At the DFT-r2SCAN level, an O atom (bonded to 1 Ga and 2 Zn; 2.35 Å from the defect) at an O vacancy holding two H (charge 0; as two H on metals; the missing O was bonded to 2 Ga and 2 Zn; nearest metals Zn at 1.7 Å, Ga at 2.0 Å, Ga at 2.2 Å, Zn at 2.4 Å and Zn at 3.5 Å) in a-Ga-Zn-O (cation ratio Ga:Zn = 2:1) (remark: such values missed their lab check; a learned potential made the glass) shows a C_Q (e²qQ/h) of ¹⁷O of 5.90 MHz and an asymmetry parameter η of the electric field gradient tensor of 0.07.
At the PBEsol on HSE06 geometries level, a pair made of gallium substituting for silicon and sodium at an interstitial site (Ga_Si–Na_i) in low quartz (SiO2) (charge +1, spin 1/2, about C1 symmetry, nucleus: Ga with 4 O at 1.75 to 1.97 Å, part of the defect, 1.97 Å from the atom with the most spin) (remark: HSE06, which gave the structure, may spread the hole too far) shows a CQ(⁶⁹Ga) of 47.9 MHz and a net spin within the atom's Voronoi cell of -0.007 electrons.
According to B3LYP-D4/C-PCM, the third intermediate in the aqueous cleavage of the Si-N bond of Si(OSiH3)(NH2)2-NHSiH3 (a cluster model of silicon oxynitride) by HF with HCl (3 further explicit waters, etchant at 1 mol/L, its parts already together, associative path; at this point: adduct) has a Si–N(leaving group) distance of 1.927 Å, a new Si–F bond length of 1.703 Å and a ∠(new ligand–central atom–leaving group) of 179 °.
According to LAK on r2SCAN geometries, α-Ga2O3 (R-3c) doped with Ge on 6.25% of the Ga sites (2.6×10²¹ cm⁻³) (periodic array of neutral dopants, at the undoped r2SCAN lattice, no spin-orbit coupling) (remark: not checked against measurements) has an EF relative to the CB edge (undoped host, equal number of excess electrons, jellium countercharge) of 1.792 eV.
At the DFT-HSE06 level, La on Ca's site in CaF2 [Fm-3m] (net spin 1 μB at charge 0 and 0 μB at charge -1, in a metastable form at charge -1) (remark: such energies were too low in their lab check) shows an E_abs for electron photoemission to the conduction band from q = -1 (vertical) of 1.38 eV and an Eem^vert (h⁺ capture, initial q = -1) of 8.06 eV.
According to RPBE//rev-vdW-DF2, Si3H8 adsorbed on Ru/Si-terminated CsCl-type RuSi(110) precovered with 14.4 Si per nm² (0.97 nm² cell) (remark: the same calculation in rev-vdW-DF2 missed its lab check on clean surfaces) has a ΔE_ads (negative for stable adsorption) of 0.29 eV.
According to G0W0 from r2SCAN + r2SCAN relaxation energies, copper substituting for zinc (Cu_Zn) in MgZnO2 [Pmc21, orthorhombic] (an ordered alloy) (remark: less sure for a partly filled d or f shell; the host's gap may be too narrow; a doubtful quasiparticle; not converged with the cell's size; not checked against measurements) has a trap level Et − Ev (0/−1) of 4.65 eV.
According to r2SCAN+rVV10, one CO molecule in TiSi2O6 (amorphous) (at one cell's lowest site, centred 3.12 Å from the nearest atom of the undisturbed glass, closest contact C to Ti 2.44 Å, at rest) (remark: a learned potential made the glass) has a maximum guest harmonic frequency in the frozen-host approximation of 2210 1/cm, a harmonic wavenumber ν̃ of the 2nd highest guest mode in a rigid glass matrix of 300 1/cm, a harmonic vibrational frequency of the guest's 3rd highest mode with the glass atoms frozen of 280 1/cm, a rigid-host harmonic frequency ω of guest mode 4 (in descending order of frequency) of 160 1/cm, a rigid-host harmonic frequency ω of guest mode 5 (in descending order of frequency) of 70 1/cm and a rigid-host harmonic frequency ω of guest mode 6 (in descending order of frequency) of 50 1/cm.
At the HSE06 on r2SCAN geometries level, a Ga atom (bonded to 5 O at 1.87 to 2.00 Å) in amorphous indium gallium zinc oxide with an atomic ratio of In:Ga:Zn = 3:1:1 (defect-free, quenched sample 6) (remark: such values missed their lab check; a learned potential made the glass) shows a gallium-71 quadrupolar coupling C_Q of 6.9 MHz.
At the G0W0 from r2SCAN + r2SCAN relaxation energies level, W on Si's site in ZrSiO4 [I41/amd] (remark: spin-orbit coupling matters here, and is left out; less sure for a partly filled d or f shell; an unsure finite-size correction; the carriers may be the host's own; a charge may not be stable; the host's gap may be too narrow; not converged with the cell's size; not checked against measurements) shows a trap level Et − Ev (−3/−4) of 6.34 eV.
According to rev-vdW-DF2, Si3H8 on CO-covered, Si-terminated NiSi2(111) (CO coverage 7.8 nm⁻²) (1.15 nm² cell) (remark: this method missed its lab check on clean surfaces; the surface itself rearranges; the layer rearranges into a lower form than its reference; an adsorbed state may be short-lived; the layer has a lower arrangement that the search missed; the layer is metastable) has a ΔE_ads (negative for stable adsorption) of -0.58 eV and an adsorption energy difference from the bare surface (positive if weaker) of -0.05 eV.
At the HSE06 ΔSCF on r2SCAN+rVV10 geometries level, an N atom (in C6H18N3Ti; bonded to 2 C and Ti; one of 3 alike) of the adsorbed product of the step O-H* + Ti(NMe2)4 → O-Ti(NMe2)3* + HNMe2 on AlN(10-10), with one OH on each top Al and one H on each top N (coverage 1.08 per nm²) (remark: not checked against measurements; the surface is metastable, as it has a lower form; the product may have lower forms) shows a shift in nitrogen 1s binding energy from that of nitrogen bonded to 2 C and Ti in gaseous tetrakis(dimethylamino)titanium of 0.01 eV.
At the harmonic transition-state theory on optB88-vdW//rev-vdW-DF2 level, the surface reaction Hf(NH3)I2_ads → Hf(NH2)I2_ads + H_ads on HfN(100), Hf/N termination (remark: the same calculation in rev-vdW-DF2 missed its lab check on barriers; the barrier may be too low, as DFT didn't follow the whole path) shows a decadic logarithm of the forward rate coefficient in s⁻¹ at 200 °C of 7.6, a decadic logarithm of the forward rate coefficient in s⁻¹ at 300 °C of 8.4, a decadic logarithm of the forward rate coefficient in s⁻¹ at 400 °C of 9.0 and a log10 of the site-normalized backward rate constant in s⁻¹ at unit coverages, 300 °C of -4.4.
According to optB88-vdW//rev-vdW-DF2, Ru(C6H6)(chd) adsorbed on Ru(10-15) precovered with 5.9 CO per nm² (1.69 nm² cell, chd: 1,3-cyclohexadiene) (remark: the same calculation in rev-vdW-DF2 missed its lab check on clean surfaces; an adsorbate's ring lies on the surface, and has nearly left its metal; an adsorbed state may be short-lived) has an adsorption energy difference from the bare surface (positive if weaker) of -0.05 eV.
According to DFT-r2SCAN, vacancy-compensated Ga-doped Pca2₁ ZrO2, Ga on 6.25% of cation sites and vacancies on 1.56% of O sites ((001) film at -1% biaxial strain, one quasi-random Zr30Ga2O63 cell, uniform polarization reversal with oxygen crossing the cation planes, through Pbcm) (remark: not checked against measurements) has a polarization reversal barrier of 131.8 meV per formula unit, an energy of the polarization-reversed state with respect to the starting state, for a fixed dopant arrangement of 10.5 meV per formula unit and a spontaneous polarization Ps (half the switched charge along c) of 71.7 μC/cm2.
According to DFT-r2SCAN, an In atom (bonded to 4 O; 3.00 Å from the defect) at an O vacancy holding two H (charge +2; as one H on metal and a hydroxyl; the missing O was bonded to 2 In and 2 Zn; nearest metals Zn at 1.9 Å, In at 2.1 Å, Zn at 2.6 Å, In at 3.0 Å and In at 3.6 Å) in a-In-Zn-O (cation ratio In:Zn = 1:1) (remark: not checked against measurements; a learned potential made the glass; without the cell's charged background, about 0.2 eV higher per unit of positive charge; with the core hole its sign may differ) has an initial-state In 1s core-level shift (CLS) from the mean In binding energy in the defect-free film of 0.59 eV and an initial-state In 1s core-level binding energy shift relative to the same atom in the defect-free structure of 0.18 eV.